Computed values

- SrCdZn2Si2 (space group P-3m1): HSE06 lowest optical phonon at the zone centre (negative if imaginary) 71.19 cm⁻¹
- GdOBr (space group P4/nmm): DD-RSH-CAM largest spin moment on one atom 6.916 μB
- ZnAu2GeS2Se2 (space group C2): r2SCAN+D3(BJ) calculated band gap 0.87 eV
- Ti6HfV2In3 (space group Cmmm): PET-OMat-S (machine-learned potential) volume 18.1 Å³ per atom
- SrRhGa (space group P4/nmm): LDA density of states within about 0.2 eV of the Fermi level 0.303 states/eV per atom
- Ti3WSSe7 (space group Pm): mTASK density of states within about 0.4 eV of the Fermi level 0.247 states/eV per atom
- Sc2LiCuO4 (space group R-3m), 1 + 1 superlattice: PBEsol (remark: doubtful) hole mass (harmonic mean over directions) 5.757 m_e
- Ga3AlNAs3 (space group Amm2): SCAN+rVV10 density of states within about 0.2 eV of the Fermi level 0.090 states/eV per atom
- ScAlN2 (space group P4/mmm), +2.4% biaxial strain in the (001) plane: SCAN calculated smallest direct gap 1.157 eV
- Sr2Ca2SbBiO (space group I4mm): PBEsol (remark: doubtful: two programs disagree under PBEsol) static dielectric constant 21.5
- Cs2MoOI5 (space group I4mm): r2SCAN (remark: not the ground state; without LO-TO splitting) highest zone-center phonon frequency 983 cm⁻¹
- Zr3PtCu2Al3 (space group P-62m): EAM (force field) (remark: doubtful: it relaxed to a cell whose proportions differ from the given one's by over 8%) elastic constant C44 31.52 GPa, Poisson's ratio (Hill average) 0.412, longitudinal speed of sound in a polycrystal 4.389 km/s, transverse speed of sound in a polycrystal 1.696 km/s, elastic Debye temperature 221.8 K
- YCuOSe (space group P4/nmm): N12 hole mass (harmonic mean over directions) 0.547 m_e, shear modulus (Hill average) 43.51 GPa, Young's modulus (Hill average) 111.8 GPa, elastic constant C11 183.6 GPa, elastic constant C12 56.28 GPa
- Rb2Pd3Se4 (space group Fmmm): SevenNet-l3i5 (machine-learned potential) (remark: without LO-TO splitting) highest zone-center phonon frequency 211 cm⁻¹
- Ga2Al3Sb5 (space group C2): rSCAN calculated band gap 1.16 eV
- SnGeSi4 (space group I-4m2), -0.75% biaxial strain in the (001) plane: LDA energy relative to the unstrained cell 1.181 meV/atom, mean in-plane stress, positive in tension -1.102 GPa
- Sr2PtZn (space group P4/mmm): r2SCAN calculated band gap 0.00 eV
- TaNbRu4Ni2 (space group I4/mmm): HISS (remark: without LO-TO splitting) highest zone-center phonon frequency 274 cm⁻¹
- Au2Si (space group Cmcm): optB88-vdW (remark: doubtful: it includes the strain energy of another functional's geometry) formation energy 0.11 eV per atom
- Zr2NiPb (space group P21/m): r2SCAN volume 20.7 Å³ per atom
- Nb4Mn (space group I4/m): LDA calculated band gap 0.00 eV
- Ag2Al2Se3S (space group C2): PBEsol (remark: doubtful: two programs disagree under PBEsol) Poisson's ratio (Hill average) 0.356, longitudinal speed of sound in a polycrystal 4.084 km/s
- BaCa2Ag (space group P4/mmm): HISS+SOC volume 40.3 Å³ per atom
- Sc2NbZn (space group P4/mmm), -2.4% biaxial strain in the (100) plane: r2SCAN volume 18.9 Å³ per atom